{"compound": "Fe3Co3Ni", "space_group": "I4mm", "method": "PBEsol", "cell parameter a [angstrom]": 2.801, "unit cell dimension c [angstrom]": 19.39, "density ρ [g cm⁻³]": 8.798, "mean nearest-neighbour (NN) spacing [angstrom]": 2.387, "average distance between Ni and its 14 nearest neighbours [angstrom]": 2.578}
{"compound": "NiCuAl", "space_group": "I4mm", "system": "(110) surface, 8.2 Å film", "method": "LDA", "work function φ [eV]": 4.9}